Calculated properties

According to r2SCAN meta-GGA, Cu$_2$La$_2$I (P-6m2, no. 187) has a volume of 27.7 Å³/atom.
At the DFT (PBEsol) level, OsPtO$_4$ (Cmmm, no. 65) shows a volume of 10.8 Å³/atom.
According to HSE06 hybrid DFT, SrBa$_2$AsN (Cmcm, no. 63) has a volume of 29.3 Å³/atom.
According to r2SCAN meta-GGA, SmCo2Ge2 (I4/mmm) has a volume of 16.3 Å³/atom.
At the r2SCAN meta-GGA level, CaMgAg6 (P4/mmm) shows a volume of 18.9 Å³/atom.
At the r2SCAN meta-GGA level, In$_3$Sr (P6$_3$/mmc, no. 194) shows a volume of 28.9 Å³/atom.
At the r2SCAN+rVV10 level, RuY$_2$I$_2$ (P2$_1$/m, no. 11) (spin-restricted) shows a volume of 30.1 Å³/atom.
According to r2SCAN+rVV10, Hg$_3$Rb$_2$Se$_4$ (P-1, no. 2) has a volume of 30.2 Å³/atom.
At the r2SCAN+rVV10 level, AcSbTe (P4/nmm, no. 129) shows a volume of 33.8 Å³/atom.
At the r2SCAN meta-GGA level, In$_6$MgCa (P4/mmm, no. 123) shows a volume of 25.0 Å³/atom.
According to r2SCAN+rVV10, Sc4AgC2I (P2/m) has a volume of 17.9 Å³/atom.
According to r2SCAN+rVV10, RbNaF2 (R-3m) has a volume of 16.4 Å³/atom.
At the r2SCAN meta-GGA level, NaTe2O6 (P2) shows a volume of 14.2 Å³/atom.
At the r2SCAN+rVV10 level, BaNaC$_8$ (P3m1, no. 156) shows a volume of 13.9 Å³/atom.
At the r2SCAN meta-GGA level, CsF5 (Imm2) shows a volume of 17.9 Å³/atom.
According to r2SCAN+rVV10, NbGeSb (P4/nmm, no. 129) has a volume of 18.9 Å³/atom.